Relaxed structures from a DFT study of Ir(C2H4)2(acac) adsorbed on Ir(211) precovered with 1.6 acac per nm²

They can include metastable forms and reference structures, such as a clean host or a free molecule. Learned potentials proposed many of the starting structures, and made any amorphous part.

A slab (C24H36Ir121O8), relaxed in rev-vdW-DF2 with the first 60 atoms held:
189
Lattice="13.643 0 0 -2.7286 13.3674 0 0 0 27.5" pbc="T T F"
Ir 6.822 0 6
Ir -0.273 1.337 6
Ir 6.276 2.674 6
Ir -0.819 4.01 6
Ir 5.73 5.347 6
Ir -1.364 6.684 6
Ir 5.184 8.02 6
Ir -1.91 9.357 6
Ir 4.639 10.694 6
Ir -2.456 12.031 6
Ir 2.183 0.446 6.788
Ir 8.732 1.782 6.788
Ir 1.637 3.119 6.788
Ir 8.186 4.456 6.788
Ir 1.091 5.792 6.788
Ir 7.64 7.129 6.788
Ir 0.546 8.466 6.788
Ir 7.094 9.803 6.788
Ir 0 11.139 6.788
Ir 6.549 12.476 6.788
Ir 11.187 0.891 7.575
Ir 4.093 2.228 7.575
Ir 10.642 3.565 7.575
Ir 3.547 4.901 7.575
Ir 10.096 6.238 7.575
Ir 3.002 7.575 7.575
Ir 9.55 8.912 7.575
Ir 2.456 10.248 7.575
Ir 9.004 11.585 7.575
Ir 1.91 12.922 7.575
Ir 0 0 8.363
Ir 6.549 1.337 8.363
Ir -0.546 2.674 8.363
Ir 6.003 4.01 8.363
Ir -1.091 5.347 8.363
Ir 5.457 6.684 8.363
Ir -1.637 8.02 8.363
Ir 4.912 9.357 8.363
Ir -2.183 10.694 8.363
Ir 4.366 12.031 8.363
Ir 9.004 0.446 9.151
Ir 1.91 1.782 9.151
Ir 8.459 3.119 9.151
Ir 1.364 4.456 9.151
Ir 7.913 5.792 9.151
Ir 0.819 7.129 9.151
Ir 7.367 8.466 9.151
Ir 0.273 9.803 9.151
Ir 6.822 11.139 9.151
Ir -0.273 12.476 9.151
Ir 4.366 0.891 9.938
Ir 10.914 2.228 9.938
Ir 3.82 3.565 9.938
Ir 10.369 4.901 9.938
Ir 3.274 6.238 9.938
Ir 9.823 7.575 9.938
Ir 2.729 8.912 9.938
Ir 9.277 10.248 9.938
Ir 2.183 11.585 9.938
Ir 8.732 12.922 9.938
Ir 13.336 1.339 10.713
Ir 6.246 2.67 10.713
Ir 12.796 4.004 10.711
Ir 5.705 5.348 10.716
Ir 12.255 6.686 10.71
Ir 5.152 8.011 10.718
Ir 11.702 9.353 10.726
Ir 4.611 10.693 10.718
Ir 11.158 12.023 10.713
Ir 4.066 13.362 10.716
Ir 2.151 0.439 11.438
Ir 1.604 3.121 11.449
Ir 8.159 4.448 11.447
Ir 1.068 5.794 11.45
Ir 8.698 1.778 11.461
Ir 7.613 7.132 11.459
Ir 0.514 8.475 11.489
Ir 7.067 9.797 11.46
Ir -0.03 11.128 11.481
Ir 6.532 12.474 11.454
Ir 11.188 0.886 12.328
Ir 4.099 2.22 12.264
Ir 10.644 3.559 12.282
Ir 3.557 4.905 12.292
Ir 10.098 6.245 12.266
Ir 3.015 7.563 12.327
Ir 2.459 10.24 12.282
Ir 9.006 11.582 12.289
Ir 1.924 12.929 12.312
Ir 9.553 8.899 12.354
Ir 13.637 0.004 13.095
Ir 6.544 1.334 13.111
Ir 6.007 4.009 13.124
Ir -1.089 5.359 13.094
Ir 5.465 6.675 13.137
Ir 12.006 8.015 13.124
Ir 4.922 9.354 13.118
Ir 11.452 10.692 13.096
Ir 4.394 12.035 13.129
Ir -0.546 2.675 13.154
Ir 1.853 1.765 13.741
Ir 8.963 0.446 13.774
Ir 8.43 3.113 13.774
Ir 1.294 4.474 13.755
Ir 7.869 5.776 13.75
Ir 0.813 7.125 13.78
Ir 7.351 8.481 13.776
Ir 0.252 9.81 13.841
Ir 6.794 11.14 13.759
Ir -0.303 12.524 13.753
Ir 3.699 3.534 14.533
Ir 10.311 4.85 14.493
Ir 4.257 0.908 14.561
Ir 10.806 2.229 14.574
Ir 3.209 6.202 14.557
Ir 9.767 7.499 14.619
Ir 2.691 8.894 14.557
Ir 9.223 10.224 14.633
Ir 2.131 11.597 14.56
Ir 8.737 12.95 14.598
O -0.218 9.899 15.94
O 10.525 11.111 16.005
C 10.054 12.353 16.226
H -1.612 13.182 16.174
O 11.101 5.43 16.303
H 6.43 3.602 16.386
C 10.739 6.778 16.444
H -0.847 7.386 16.354
O 4.56 1.561 16.46
C 4.398 2.917 16.458
C 3.006 3.432 16.537
H 6.242 6.722 16.49
O 2.918 9.441 16.474
O 8.119 10.2 16.539
C 2.826 10.795 16.466
H 4.925 11.199 16.468
H -0.141 0.988 16.64
H 7.828 2.122 16.552
O 2.989 5.846 16.622
C 1.504 11.453 16.575
H 9.293 1.052 16.742
C 9.386 7.184 16.749
C 8.658 12.511 16.717
C -2.544 13.313 16.746
H 2.269 2.649 16.762
C 0.288 10.67 16.787
H 12.688 3.173 16.908
H 11.67 8.646 16.911
C 5.55 3.681 17.036
Ir 10.035 3.737 16.955
C 11.896 7.576 16.958
C 4.03 11.497 17.037
H 3.922 12.59 16.986
C 8.784 1.966 17.054
C 2.677 4.727 17.129
H 5.306 4.744 17.14
C 8.263 6.323 17.064
H 9.28 8.198 17.149
C 7.996 11.308 17.141
H 1.532 12.39 17.145
O 8.319 5.066 17.186
H 11.187 0.025 17.33
C 6.933 6.985 17.311
H 7.023 8.078 17.329
C 11.858 2.917 17.577
H -2.343 13.102 17.813
H 11.84 1.861 17.863
H 5.807 3.266 18.027
H 12.105 7.287 18.006
H -1.466 10.587 18.022
H 0.826 4.477 18.143
C -0.386 10.75 18.128
H 4.16 11.186 18.089
H 6.496 6.612 18.249
C 9.019 2.51 18.343
C 1.868 4.752 18.391
C 7.212 11.318 18.421
H 11.874 4.885 18.546
H 6.59 10.42 18.507
H 6.584 12.22 18.479
C 11.413 3.893 18.55
H -0.183 11.712 18.616
H 8.245 3.102 18.841
H 1.869 5.759 18.824
H 0.034 9.954 18.767
H 9.697 1.984 19.024
H 2.232 4.012 19.119
H 7.914 11.353 19.271
H 11.065 3.574 19.535

A slab (C24H36Ir121O8), relaxed in rev-vdW-DF2 with the first 60 atoms held:
189
Lattice="13.643 0 0 -2.7286 13.3674 0 0 0 27.5" pbc="T T F"
Ir 6.822 0 6
Ir -0.273 1.337 6
Ir 6.276 2.674 6
Ir -0.819 4.01 6
Ir 5.73 5.347 6
Ir -1.364 6.684 6
Ir 5.184 8.02 6
Ir -1.91 9.357 6
Ir 4.639 10.694 6
Ir -2.456 12.031 6
Ir 2.183 0.446 6.788
Ir 8.732 1.782 6.788
Ir 1.637 3.119 6.788
Ir 8.186 4.456 6.788
Ir 1.091 5.792 6.788
Ir 7.64 7.129 6.788
Ir 0.546 8.466 6.788
Ir 7.094 9.803 6.788
Ir 0 11.139 6.788
Ir 6.549 12.476 6.788
Ir 11.187 0.891 7.575
Ir 4.093 2.228 7.575
Ir 10.642 3.565 7.575
Ir 3.547 4.901 7.575
Ir 10.096 6.238 7.575
Ir 3.002 7.575 7.575
Ir 9.55 8.912 7.575
Ir 2.456 10.248 7.575
Ir 9.004 11.585 7.575
Ir 1.91 12.922 7.575
Ir 0 0 8.363
Ir 6.549 1.337 8.363
Ir -0.546 2.674 8.363
Ir 6.003 4.01 8.363
Ir -1.091 5.347 8.363
Ir 5.457 6.684 8.363
Ir -1.637 8.02 8.363
Ir 4.912 9.357 8.363
Ir -2.183 10.694 8.363
Ir 4.366 12.031 8.363
Ir 9.004 0.446 9.151
Ir 1.91 1.782 9.151
Ir 8.459 3.119 9.151
Ir 1.364 4.456 9.151
Ir 7.913 5.792 9.151
Ir 0.819 7.129 9.151
Ir 7.367 8.466 9.151
Ir 0.273 9.803 9.151
Ir 6.822 11.139 9.151
Ir -0.273 12.476 9.151
Ir 4.366 0.891 9.938
Ir 10.914 2.228 9.938
Ir 3.82 3.565 9.938
Ir 10.369 4.901 9.938
Ir 3.274 6.238 9.938
Ir 9.823 7.575 9.938
Ir 2.729 8.912 9.938
Ir 9.277 10.248 9.938
Ir 2.183 11.585 9.938
Ir 8.732 12.922 9.938
Ir 6.794 0.001 10.715
Ir 13.343 1.336 10.716
Ir 6.241 2.665 10.717
Ir 12.8 4.008 10.719
Ir 5.699 5.34 10.717
Ir 12.242 6.673 10.724
Ir 5.159 8.017 10.709
Ir 11.706 9.356 10.716
Ir 4.613 10.689 10.71
Ir 11.156 12.024 10.715
Ir 0.509 8.46 11.448
Ir 6.523 12.472 11.443
Ir 2.146 0.442 11.464
Ir 8.701 1.781 11.455
Ir 1.615 3.113 11.46
Ir 8.153 4.45 11.46
Ir 1.058 5.79 11.461
Ir 7.616 7.122 11.454
Ir 7.073 9.806 11.456
Ir -0.024 11.137 11.454
Ir 11.19 0.886 12.267
Ir 4.105 2.197 12.321
Ir 10.647 3.564 12.3
Ir 3.558 4.89 12.29
Ir 10.101 6.232 12.346
Ir 3.017 7.606 12.289
Ir 9.556 8.91 12.281
Ir 2.458 10.242 12.258
Ir 9.008 11.595 12.328
Ir 1.916 12.925 12.299
Ir 13.636 0.006 13.12
Ir 6.559 1.339 13.15
Ir -0.535 2.669 13.122
Ir 5.979 3.998 13.11
Ir -1.075 5.349 13.137
Ir 5.461 6.685 13.118
Ir 11.999 8.001 13.111
Ir 4.933 9.36 13.118
Ir -2.168 10.695 13.117
Ir 4.364 12.026 13.101
Ir 7.325 8.458 13.741
Ir 8.955 0.418 13.753
Ir 1.904 1.785 13.796
Ir 8.392 3.129 13.766
Ir 1.319 4.449 13.775
Ir 7.908 5.803 13.77
Ir 0.846 7.15 13.779
Ir 0.228 9.776 13.758
Ir 6.791 11.161 13.778
Ir -0.331 12.484 13.769
Ir 10.817 2.195 14.544
Ir 3.205 6.197 14.54
Ir 2.105 11.546 14.525
Ir 4.316 0.872 14.566
Ir 3.674 3.587 14.597
Ir 10.303 4.852 14.561
Ir 9.78 7.551 14.642
Ir 2.671 8.896 14.569
Ir 9.239 10.25 14.561
Ir 8.622 12.922 14.57
H 6.009 5.068 15.616
O 10.946 8.5 16.086
H -0.931 5.638 16.154
H -1.374 10.796 16.198
H 0.07 1.945 16.341
C 10.419 9.719 16.305
C 3.05 11.006 16.349
H 5.12 11.553 16.256
O 11.727 0.203 16.45
C 11.618 1.564 16.433
O 8.51 7.522 16.445
O 3.258 9.66 16.351
O 4.32 0.47 16.633
C 10.245 2.116 16.579
O 10.18 4.528 16.626
C 5.624 5.395 16.583
C 1.638 11.436 16.599
C 8.996 9.844 16.679
H 12.76 3.361 16.85
O 1.444 5.171 16.763
H 5.756 6.456 16.799
C 4.227 11.804 16.849
H 4.047 12.884 16.767
H 9.514 1.345 16.855
C 12.845 2.271 16.935
Ir 3.522 4.943 16.885
H 0.996 10.61 16.927
C 11.394 10.726 16.862
C 8.241 8.652 16.959
H 10.93 11.718 16.953
C -0.676 6.119 17.11
H -1.141 7.113 17.139
H 1.985 2.727 17.196
C 9.962 3.416 17.188
H 8.704 10.746 17.224
C 1.303 12.72 17.172
C 0.813 6.178 17.275
H 6.163 8.926 17.258
H 5.725 3.411 17.442
H 3.713 2.279 17.609
C 5.477 4.462 17.625
C 2.921 3.02 17.675
H -1.11 5.508 17.921
C 7.057 8.719 17.878
H -1.914 10.382 17.858
H 4.42 11.541 17.905
H 13.022 1.995 17.991
C 1.365 7.257 17.98
O 3.7 6.729 18.07
H -0.549 12.935 18.198
H 0.648 8.011 18.308
H 8.24 3.185 18.407
C 2.702 7.469 18.36
H 6.896 7.754 18.375
C 0.515 12.778 18.45
C 9.305 3.454 18.534
H 7.154 9.526 18.615
C 2.898 3.964 18.737
H 5.551 4.793 18.665
H 3.998 9.069 18.947
H 9.354 4.466 18.954
H 0.6 11.85 19.03
H 3.562 0.27 19.055
H 1.95 4.402 19.058
H 9.749 2.72 19.222
C 3.031 8.646 19.246
H 2.257 9.422 19.195
H 3.682 3.961 19.496
H 3.113 8.298 20.289

A slab (C24H36Ir121O8), relaxed in rev-vdW-DF2 with the first 60 atoms held:
189
Lattice="13.643 0 0 -2.7286 13.3674 0 0 0 27.5" pbc="T T F"
Ir 6.822 0 6
Ir -0.273 1.337 6
Ir 6.276 2.674 6
Ir -0.819 4.01 6
Ir 5.73 5.347 6
Ir -1.364 6.684 6
Ir 5.184 8.02 6
Ir -1.91 9.357 6
Ir 4.639 10.694 6
Ir -2.456 12.031 6
Ir 2.183 0.446 6.788
Ir 8.732 1.782 6.788
Ir 1.637 3.119 6.788
Ir 8.186 4.456 6.788
Ir 1.091 5.792 6.788
Ir 7.64 7.129 6.788
Ir 0.546 8.466 6.788
Ir 7.094 9.803 6.788
Ir 0 11.139 6.788
Ir 6.549 12.476 6.788
Ir 11.187 0.891 7.575
Ir 4.093 2.228 7.575
Ir 10.642 3.565 7.575
Ir 3.547 4.901 7.575
Ir 10.096 6.238 7.575
Ir 3.002 7.575 7.575
Ir 9.55 8.912 7.575
Ir 2.456 10.248 7.575
Ir 9.004 11.585 7.575
Ir 1.91 12.922 7.575
Ir 0 0 8.363
Ir 6.549 1.337 8.363
Ir -0.546 2.674 8.363
Ir 6.003 4.01 8.363
Ir -1.091 5.347 8.363
Ir 5.457 6.684 8.363
Ir -1.637 8.02 8.363
Ir 4.912 9.357 8.363
Ir -2.183 10.694 8.363
Ir 4.366 12.031 8.363
Ir 9.004 0.446 9.151
Ir 1.91 1.782 9.151
Ir 8.459 3.119 9.151
Ir 1.364 4.456 9.151
Ir 7.913 5.792 9.151
Ir 0.819 7.129 9.151
Ir 7.367 8.466 9.151
Ir 0.273 9.803 9.151
Ir 6.822 11.139 9.151
Ir -0.273 12.476 9.151
Ir 4.366 0.891 9.938
Ir 10.914 2.228 9.938
Ir 3.82 3.565 9.938
Ir 10.369 4.901 9.938
Ir 3.274 6.238 9.938
Ir 9.823 7.575 9.938
Ir 2.729 8.912 9.938
Ir 9.277 10.248 9.938
Ir 2.183 11.585 9.938
Ir 8.732 12.922 9.938
Ir 6.794 0.001 10.713
Ir 13.344 1.333 10.713
Ir 6.243 2.666 10.718
Ir 12.803 4.01 10.708
Ir 5.702 5.341 10.715
Ir 12.244 6.675 10.717
Ir 5.158 8.016 10.711
Ir 11.701 9.359 10.721
Ir 4.617 10.688 10.707
Ir 11.159 12.022 10.722
Ir 8.707 1.774 11.447
Ir 6.527 12.466 11.448
Ir 2.152 0.442 11.462
Ir 1.62 3.115 11.462
Ir 8.155 4.45 11.455
Ir 1.056 5.791 11.467
Ir 7.603 7.134 11.485
Ir 0.504 8.462 11.452
Ir 7.074 9.793 11.484
Ir -0.023 11.138 11.454
Ir 11.191 0.878 12.296
Ir 4.113 2.199 12.323
Ir 10.651 3.561 12.264
Ir 3.56 4.892 12.292
Ir 10.11 6.226 12.319
Ir 3.014 7.611 12.29
Ir 9.547 8.908 12.291
Ir 2.459 10.244 12.261
Ir 9.012 11.595 12.346
Ir 1.915 12.93 12.298
Ir 0.003 0.01 13.114
Ir 6.564 1.339 13.147
Ir -0.523 2.681 13.1
Ir 5.996 4.01 13.128
Ir 12.548 5.349 13.127
Ir 5.451 6.676 13.097
Ir -1.629 8.01 13.119
Ir 4.92 9.361 13.1
Ir -2.161 10.697 13.139
Ir 4.362 12.036 13.104
Ir 8.407 3.11 13.748
Ir 8.962 0.423 13.759
Ir 1.906 1.792 13.792
Ir 1.322 4.455 13.779
Ir 7.923 5.777 13.774
Ir 0.849 7.153 13.783
Ir 7.338 8.459 13.837
Ir 0.233 9.782 13.765
Ir 6.768 11.17 13.768
Ir -0.328 12.486 13.771
Ir 10.854 2.236 14.511
Ir 3.2 6.202 14.546
Ir 9.788 7.55 14.547
Ir 2.106 11.552 14.524
Ir 4.311 0.874 14.569
Ir 3.678 3.593 14.6
Ir 10.276 4.849 14.588
Ir 2.677 8.898 14.575
Ir 9.206 10.233 14.589
Ir 8.691 12.938 14.582
H 5.956 5.226 15.643
O 6.815 8.443 15.92
H -0.992 5.787 16.022
H 0.478 1.33 16.268
O 3.27 9.672 16.349
H 5.113 11.587 16.261
C 3.048 11.018 16.35
C 12.031 0.848 16.549
C 11.634 2.26 16.484
C 10.298 2.838 16.541
H 12.471 2.964 16.55
O 10.239 4.207 16.515
O 9.941 7.995 16.491
C 9.855 9.347 16.523
H -1.687 9.783 16.542
H -2.575 12.97 16.536
O 4.267 0.469 16.639
C 5.559 5.483 16.626
C 8.535 9.998 16.59
C 1.635 11.436 16.589
H 8.183 2.524 16.728
O 1.379 5.115 16.744
O 8.465 13.208 16.667
C 13.495 0.616 16.827
C 7.328 9.184 16.79
C 4.214 11.832 16.848
H 4.025 12.91 16.756
Ir 3.466 4.952 16.886
H 5.656 6.532 16.906
H 0.995 10.605 16.913
H 9.184 1.082 17.119
C -0.776 5.966 17.089
C 11.061 10.002 17.146
C 9.117 2.175 17.195
H 1.978 2.709 17.201
H 8.532 10.935 17.16
H 10.932 11.089 17.22
C 1.298 12.715 17.183
C 0.702 6.075 17.287
H 5.718 3.454 17.364
H -1.322 6.861 17.413
H 3.714 2.296 17.622
C 5.436 4.483 17.607
H 12.474 5.094 17.635
C 2.906 3.019 17.686
H 0.033 0.766 17.908
H 4.406 11.585 17.909
C 1.207 7.147 18.039
O 3.567 6.729 18.104
H 5.7 8.706 18.105
C 6.679 9.201 18.14
H 11.21 9.584 18.159
H 9.098 2.467 18.261
H -0.45 12.354 18.342
C 2.534 7.406 18.424
H 0.457 7.846 18.408
H 6.58 10.237 18.499
C 0.58 12.721 18.502
C 2.857 3.965 18.744
H 5.5 4.753 18.664
H 3.438 9.304 18.771
H 3.256 0.366 18.919
H 7.337 8.673 18.852
H 1.899 4.383 19.061
H 1.057 12.034 19.217
C 2.815 8.586 19.323
H 3.641 3.987 19.502
H 1.893 9.085 19.649
H 3.38 8.249 20.204

A slab (C24H36Ir121O8), relaxed in rev-vdW-DF2 with the first 60 atoms held:
189
Lattice="13.643 0 0 -2.7286 13.3674 0 0 0 27.5" pbc="T T F"
Ir 6.822 0 6
Ir -0.273 1.337 6
Ir 6.276 2.674 6
Ir -0.819 4.01 6
Ir 5.73 5.347 6
Ir -1.364 6.684 6
Ir 5.184 8.02 6
Ir -1.91 9.357 6
Ir 4.639 10.694 6
Ir -2.456 12.031 6
Ir 2.183 0.446 6.788
Ir 8.732 1.782 6.788
Ir 1.637 3.119 6.788
Ir 8.186 4.456 6.788
Ir 1.091 5.792 6.788
Ir 7.64 7.129 6.788
Ir 0.546 8.466 6.788
Ir 7.094 9.803 6.788
Ir 0 11.139 6.788
Ir 6.549 12.476 6.788
Ir 11.187 0.891 7.575
Ir 4.093 2.228 7.575
Ir 10.642 3.565 7.575
Ir 3.547 4.901 7.575
Ir 10.096 6.238 7.575
Ir 3.002 7.575 7.575
Ir 9.55 8.912 7.575
Ir 2.456 10.248 7.575
Ir 9.004 11.585 7.575
Ir 1.91 12.922 7.575
Ir 0 0 8.363
Ir 6.549 1.337 8.363
Ir -0.546 2.674 8.363
Ir 6.003 4.01 8.363
Ir -1.091 5.347 8.363
Ir 5.457 6.684 8.363
Ir -1.637 8.02 8.363
Ir 4.912 9.357 8.363
Ir -2.183 10.694 8.363
Ir 4.366 12.031 8.363
Ir 9.004 0.446 9.151
Ir 1.91 1.782 9.151
Ir 8.459 3.119 9.151
Ir 1.364 4.456 9.151
Ir 7.913 5.792 9.151
Ir 0.819 7.129 9.151
Ir 7.367 8.466 9.151
Ir 0.273 9.803 9.151
Ir 6.822 11.139 9.151
Ir -0.273 12.476 9.151
Ir 4.366 0.891 9.938
Ir 10.914 2.228 9.938
Ir 3.82 3.565 9.938
Ir 10.369 4.901 9.938
Ir 3.274 6.238 9.938
Ir 9.823 7.575 9.938
Ir 2.729 8.912 9.938
Ir 9.277 10.248 9.938
Ir 2.183 11.585 9.938
Ir 8.732 12.922 9.938
Ir 13.344 1.325 10.725
Ir 6.242 2.666 10.709
Ir 12.798 4.003 10.712
Ir 5.703 5.346 10.707
Ir 12.254 6.681 10.717
Ir 5.154 8.025 10.717
Ir 11.707 9.356 10.716
Ir 4.615 10.687 10.718
Ir 11.157 12.025 10.729
Ir 4.071 13.357 10.705
Ir 8.157 4.445 11.443
Ir 7.612 7.129 11.445
Ir 2.164 0.434 11.458
Ir 8.697 1.768 11.451
Ir 1.615 3.117 11.45
Ir 1.073 5.802 11.453
Ir 0.516 8.462 11.475
Ir 7.067 9.814 11.488
Ir -0.033 11.13 11.488
Ir 6.533 12.454 11.483
Ir 11.207 0.893 12.336
Ir 4.092 2.232 12.319
Ir 10.64 3.556 12.286
Ir 3.549 4.915 12.275
Ir 10.103 6.232 12.262
Ir 3.001 7.591 12.342
Ir 9.564 8.894 12.317
Ir 2.441 10.237 12.269
Ir 9.006 11.58 12.312
Ir 1.921 12.932 12.284
Ir 6.54 1.343 13.123
Ir -0.518 2.664 13.13
Ir 5.998 4.003 13.101
Ir -1.078 5.339 13.111
Ir 5.46 6.697 13.096
Ir 11.99 8.018 13.117
Ir 4.91 9.351 13.129
Ir -2.171 10.699 13.119
Ir 4.386 12.036 13.094
Ir -2.711 13.365 13.13
Ir 8.965 0.493 13.746
Ir 1.326 4.462 13.745
Ir 7.86 5.777 13.735
Ir 1.907 1.799 13.763
Ir 8.411 3.111 13.76
Ir 0.772 7.103 13.772
Ir 7.357 8.434 13.765
Ir -0.277 12.476 13.783
Ir 0.209 9.786 13.909
Ir 6.795 11.112 13.852
Ir 10.856 2.243 14.549
Ir 10.317 4.879 14.546
Ir 9.269 10.214 14.534
Ir 2.191 11.584 14.481
Ir 4.305 0.855 14.595
Ir 3.776 3.565 14.6
Ir 3.27 6.246 14.579
Ir 9.733 7.514 14.566
Ir 2.626 8.911 14.614
Ir 8.595 12.914 14.609
O 6.689 11.199 15.948
O 5.022 4.405 16.03
H 6.496 6.562 16.076
C 0.131 9.673 16.141
H 8.096 0.066 16.238
C 4.56 5.655 16.238
H -0.728 7.678 16.156
H 5.516 1.521 16.269
H 11.711 8.988 16.282
C 7.248 12.369 16.287
O 2.655 11.298 16.445
O 2.55 3.545 16.456
C 11.116 4.949 16.475
C 9.749 5.535 16.524
O 9.64 6.888 16.507
C 1.515 9.139 16.45
H -1.811 12.941 16.49
O 11.148 2.55 16.608
H 11.915 5.687 16.629
C -0.928 8.67 16.589
C 2.692 9.932 16.634
O 9.471 10.271 16.578
H 1.696 1.226 16.697
H 7.673 4.963 16.716
C 3.169 5.83 16.709
C 5.604 6.63 16.715
H 5.244 7.661 16.664
O -0.229 10.895 16.671
C 8.663 12.51 16.738
Ir 0.837 12.571 16.692
C 4.649 1.172 16.893
C 6.251 13.337 16.894
C 1.698 0.168 16.975
C 2.395 4.668 17.026
H 1.506 8.183 16.987
H 9.408 0.96 17.086
H 3.989 1.983 17.202
H 8.812 3.719 17.246
C 11.336 3.671 17.159
C 8.631 4.803 17.225
H 4.772 9.897 17.181
C 9.378 11.356 17.224
H 11.554 0.051 17.329
H 2.957 6.716 17.311
C 3.797 9.595 17.594
H 0.509 5.377 17.681
H -0.903 8.6 17.695
H 5.896 6.389 17.753
H 3.811 8.53 17.846
H 5.908 12.895 17.849
H 3.228 13.023 17.757
C 5.003 0.176 17.872
C 1.331 4.756 18.08
C -0.507 13.127 18.242
H 0.946 3.757 18.311
H 8.542 5.181 18.26
H 3.628 10.167 18.524
C 11.686 3.66 18.618
C 9.954 11.364 18.609
H 10.747 10.61 18.695
H -0.881 12.223 18.729
H 4.697 0.334 18.91
H 2.622 0.516 18.924
H 12.32 2.797 18.865
H 12.166 4.596 18.928
H 10.343 12.358 18.867
H 1.704 5.247 18.991
H 10.747 3.565 19.192
H 9.154 11.119 19.328

A slab (C24H36Ir121O8), relaxed in rev-vdW-DF2 with the first 60 atoms held:
189
Lattice="13.643 0 0 -2.7286 13.3674 0 0 0 35" pbc="T T F"
Ir 6.822 0 6
Ir -0.273 1.337 6
Ir 6.276 2.674 6
Ir -0.819 4.01 6
Ir 5.73 5.347 6
Ir -1.364 6.684 6
Ir 5.184 8.02 6
Ir -1.91 9.357 6
Ir 4.639 10.694 6
Ir -2.456 12.031 6
Ir 2.183 0.446 6.788
Ir 8.732 1.782 6.788
Ir 1.637 3.119 6.788
Ir 8.186 4.456 6.788
Ir 1.091 5.792 6.788
Ir 7.64 7.129 6.788
Ir 0.546 8.466 6.788
Ir 7.094 9.803 6.788
Ir 0 11.139 6.788
Ir 6.549 12.476 6.788
Ir 11.187 0.891 7.575
Ir 4.093 2.228 7.575
Ir 10.642 3.565 7.575
Ir 3.547 4.901 7.575
Ir 10.096 6.238 7.575
Ir 3.002 7.575 7.575
Ir 9.55 8.912 7.575
Ir 2.456 10.248 7.575
Ir 9.004 11.585 7.575
Ir 1.91 12.922 7.575
Ir 0 0 8.363
Ir 6.549 1.337 8.363
Ir -0.546 2.674 8.363
Ir 6.003 4.01 8.363
Ir -1.091 5.347 8.363
Ir 5.457 6.684 8.363
Ir -1.637 8.02 8.363
Ir 4.912 9.357 8.363
Ir -2.183 10.694 8.363
Ir 4.366 12.031 8.363
Ir 9.004 0.446 9.151
Ir 1.91 1.782 9.151
Ir 8.459 3.119 9.151
Ir 1.364 4.456 9.151
Ir 7.913 5.792 9.151
Ir 0.819 7.129 9.151
Ir 7.367 8.466 9.151
Ir 0.273 9.803 9.151
Ir 6.822 11.139 9.151
Ir -0.273 12.476 9.151
Ir 4.366 0.891 9.938
Ir 10.914 2.228 9.938
Ir 3.82 3.565 9.938
Ir 10.369 4.901 9.938
Ir 3.274 6.238 9.938
Ir 9.823 7.575 9.938
Ir 2.729 8.912 9.938
Ir 9.277 10.248 9.938
Ir 2.183 11.585 9.938
Ir 8.732 12.922 9.938
Ir 6.795 0.001 10.714
Ir 13.341 1.331 10.713
Ir 6.246 2.671 10.722
Ir 12.801 4.011 10.71
Ir 5.706 5.344 10.713
Ir 12.244 6.675 10.718
Ir 5.158 8.011 10.722
Ir 11.701 9.357 10.722
Ir 4.617 10.689 10.71
Ir 11.157 12.022 10.721
Ir 8.705 1.775 11.447
Ir 6.528 12.466 11.448
Ir 2.148 0.438 11.458
Ir 1.614 3.113 11.455
Ir 8.162 4.452 11.451
Ir 1.053 5.791 11.467
Ir 7.609 7.134 11.483
Ir 0.504 8.46 11.458
Ir 7.071 9.792 11.485
Ir -0.026 11.137 11.453
Ir 11.186 0.88 12.297
Ir 4.111 2.192 12.303
Ir 10.651 3.561 12.266
Ir 3.555 4.899 12.26
Ir 10.108 6.227 12.323
Ir 3.006 7.61 12.299
Ir 9.544 8.91 12.292
Ir 2.456 10.252 12.261
Ir 9.009 11.594 12.346
Ir 1.915 12.923 12.296
Ir 13.64 0.005 13.113
Ir 6.562 1.337 13.146
Ir -0.525 2.684 13.097
Ir 6.002 4.018 13.148
Ir 12.547 5.348 13.131
Ir 5.456 6.669 13.12
Ir -1.636 8.013 13.121
Ir 4.912 9.363 13.108
Ir -2.163 10.697 13.139
Ir 4.361 12.036 13.111
Ir 8.409 3.111 13.749
Ir 8.961 0.426 13.762
Ir 1.894 1.789 13.78
Ir 1.343 4.452 13.781
Ir 7.917 5.773 13.775
Ir 0.832 7.144 13.794
Ir 7.335 8.455 13.834
Ir 0.235 9.78 13.765
Ir 6.766 11.174 13.77
Ir -0.33 12.492 13.768
Ir 10.861 2.238 14.517
Ir 3.718 3.574 14.503
Ir 3.188 6.189 14.507
Ir 2.093 11.562 14.53
Ir 4.297 0.888 14.56
Ir 10.283 4.854 14.595
Ir 9.789 7.556 14.551
Ir 2.663 8.898 14.589
Ir 9.193 10.234 14.59
Ir 8.691 12.94 14.579
O 6.795 8.424 15.906
H 5.064 11.548 16.29
H 0.525 1.407 16.372
O 3.169 9.67 16.39
C 2.985 11.022 16.384
C 11.667 2.289 16.487
H 12.497 3.002 16.543
O 10.282 4.234 16.515
O 9.911 8.001 16.491
C 9.819 9.351 16.533
H -2.523 13.025 16.514
O 4.204 0.542 16.63
C 12.07 0.884 16.57
C 10.333 2.865 16.556
H -1.727 9.794 16.582
C 8.496 9.997 16.586
C 1.587 11.498 16.584
O 8.512 13.237 16.666
H 8.22 2.572 16.8
C 7.287 9.18 16.775
H 4.002 12.892 16.785
C -0.111 0.65 16.857
H 0.911 10.693 16.902
C 4.17 11.81 16.878
H 9.219 1.118 17.148
C 9.163 2.21 17.235
C 11.012 10.015 17.171
H 8.486 10.934 17.154
H 10.874 11.1 17.237
C 1.277 12.79 17.188
H 4.356 11.559 17.938
H 0.035 0.727 17.951
H 5.586 8.827 18.028
C 6.61 9.211 18.11
H 11.15 9.598 18.184
H 9.181 2.486 18.305
H 6.614 10.229 18.524
H -0.38 12.388 18.464
C 0.639 12.807 18.546
H 7.186 8.573 18.803
H 3.302 0.464 18.928
H 1.19 12.166 19.25
H 11.649 1.859 20.543
H 10.722 3.418 20.839
C 10.831 2.356 21.075
H 9.679 0.524 21.306
C 9.714 1.6 21.506
H 8.734 2.072 21.608
H 11.171 12.034 21.783
H 9.807 11.037 22.303
O 11.962 0.24 22.566
H 10.728 4.616 22.642
C 10.604 11.703 22.666
Ir 10.997 1.947 23.144
H 11.265 11.144 23.336
C 9.987 12.903 23.335
H 8.661 3.372 23.367
C 10.742 3.999 23.544
C 9.583 3.294 23.949
H 11.48 4.309 24.292
C 10.257 13.16 24.688
O 11.729 1.805 25.048
H 9.43 3.07 25.009
H 10.912 12.454 25.195
C 12.505 0.863 25.457
C 12.904 0.978 26.904
H -0.212 1.93 27.062
H 13.545 0.151 27.229
H 11.999 1.005 27.529
